Simulation summary

C14H15ClHg2I2N2OS (P-1); r²SCAN+rVV10; occupation n_5p per I atom 5.5; I 5p-band center vs. VBM (occupied states) -0.88 eV; occupation n_3p per Cl atom 5.6; Cl 3p-band center vs. VBM (occupied states) -2.24 eV
La3MnPd12 (P4/mmm); r²SCAN; occupation n_4d per Pd atom 9.3; palladium 4d band centre (filled states only, Fermi level at zero) -2.58 eV
MgAgAu14 (P4/mmm); r²SCAN; occupation n_4d per Ag atom 9.9; silver 4d band centre (filled states only, Fermi level at zero) -4.59 eV; occupation n_5d per Au atom 9.8; gold 5d band centre (filled states only, Fermi level at zero) -4.41 eV
La2RuPdN (P4/mmm); r²SCAN; occupation n_4d per Pd atom 9.3; palladium 4d band centre (filled states only, Fermi level at zero) -2.84 eV; occupation n_2p per N atom 3.9; nitrogen 2p band centre (filled states only, Fermi level at zero) -4.73 eV